First-principles data

amorphous phase of In-Ga-Zn-O with 2:3:1 cation stoichiometry, Zn atom (bonded to 4 O; 3.82 Å from the defect) at an O vacancy (charge 0; the missing O was bonded to 2 Ga and 1 Zn; nearest metals Ga at 1.6 Å, Ga at 1.7 Å, Zn at 2.7 Å, Ga at 3.4 Å and Zn at 3.5 Å) by LAK on r2SCAN geometries (remark: such values missed their lab check; a learned potential made the glass) → quadrupole coupling C_Q of ⁶⁷Zn 34.8 MHz
amorphous phase of In-Ga-Zn-O with 2:1:3 cation stoichiometry, Zn atom (bonded to 4 O and 1 H; to 4 O without the defect; 1.89 Å from the defect) at an O vacancy holding one H (charge +1; as H on metal; the missing O was bonded to 1 Ga and 2 Zn; nearest metals Ga at 1.8 Å, Zn at 1.9 Å, Zn at 2.1 Å, Zn at 2.9 Å and Ga at 3.3 Å) by DFT (r2SCAN) (remark: such values missed their lab check; a learned potential made the glass) → quadrupole coupling C_Q of ⁶⁷Zn -17.9 MHz, field-gradient asymmetry η 0.88
amorphous phase of In-Ga-Zn-O with 5:1:6 cation stoichiometry, Zn atom (bonded to 4 O at 1.94 to 2.05 Å) (the lower in coupling of 2 such), defect-free, quenched sample 6 by DFT (r2SCAN) (remark: such values missed their lab check; a learned potential made the glass) → quadrupole coupling C_Q of ⁶⁷Zn 19.7 MHz, field-gradient asymmetry η 0.33
amorphous indium-zinc oxide (1:3 In:Zn), Zn atom (bonded to 4 O; 2.25 Å from the defect) at an O vacancy (charge +2; the missing O was bonded to 4 Zn; nearest metals Zn at 2.2 Å, Zn at 2.4 Å, Zn at 2.5 Å, Zn at 2.8 Å and Zn at 3.5 Å) by DFT (r2SCAN) (remark: such values missed their lab check; a learned potential made the glass) → quadrupole coupling C_Q of ⁶⁷Zn 25.5 MHz, field-gradient asymmetry η 0.41
amorphous gallium-zinc oxide (1:5 Ga:Zn), Zn atom (neighbours O at 1.86, 1.95, 1.96 and 2.10 Å; nearest metal Zn at 2.62 Å; 2.49 Å from the defect) at interstitial H (charge +1; as a hydroxyl; nearest metals Zn at 2.4 Å, Zn at 2.5 Å, Zn at 2.6 Å, Zn at 2.8 Å and Zn at 2.8 Å) by DFT (r2SCAN) (remark: such values missed their lab check; a learned potential made the glass) → quadrupole coupling C_Q of ⁶⁷Zn 25.7 MHz, field-gradient asymmetry η 0.52
amorphous phase of In-Ga-Zn-O with 3:2:1 cation stoichiometry, Zn atom (bonded to 4 O; 3.78 Å from the defect) at an O vacancy (charge +2; the missing O was bonded to 2 In and 1 Ga; nearest metals Ga at 2.3 Å, In at 2.5 Å, In at 2.6 Å, Zn at 2.9 Å and In at 3.1 Å) by DFT (r2SCAN) (remark: such values missed their lab check; a learned potential made the glass; the sign means little, as η is near 1) → quadrupole coupling C_Q of ⁶⁷Zn -20.3 MHz, field-gradient asymmetry η 0.92
amorphous gallium-zinc oxide (1:2 Ga:Zn), Zn atom (bonded to 4 O; 3.54 Å from the defect) at an O vacancy with one H 2.4 Å away (charge -1; as H on metal; the missing O was bonded to 1 Ga and 3 Zn; the metals nearest to the vacant site are Zn at 1.6 Å, Ga at 1.8 Å, Zn at 2.0 Å, Zn at 2.5 Å and Zn at 3.5 Å) by DFT (r2SCAN) (remark: such values missed their lab check; a learned potential made the glass; metals trap two of the electrons, and in HSE06 such forms are almost never as stable as charge +1) → quadrupole coupling C_Q of ⁶⁷Zn -20.4 MHz, field-gradient asymmetry η 0.36
amorphous phase of In-Ga-Zn-O with 1:3:6 cation stoichiometry, Zn atom (bonded to 4 O; 3.32 Å from the defect) at an O vacancy with one H 3.7 Å away (charge -1; as H on metal; the missing O was bonded to 1 Ga and 3 Zn; the metals nearest to the vacant site are Ga at 1.3 Å, Ga at 1.7 Å, Zn at 2.3 Å, Zn at 3.3 Å and Zn at 3.4 Å) by HSE06 on r2SCAN geometries (remark: such values missed their lab check; a learned potential made the glass; metals trap two of the electrons, and in HSE06 such forms are almost never as stable as charge +1) → quadrupole coupling C_Q of ⁶⁷Zn 11.1 MHz